compound	symmetry	method	remark	result
AgCd5	P-6m2	vdW-DF	doubtful	density of states N(E) averaged over approximately EF ± 0.2 eV 0.307 states/eV per atom
HfPdAgIn	F-43m	sX-LDA	-	density of states N(E) averaged over approximately EF ± 0.2 eV 0.303 states/eV per atom; average band velocity magnitude at EF 6.689 10⁵ m/s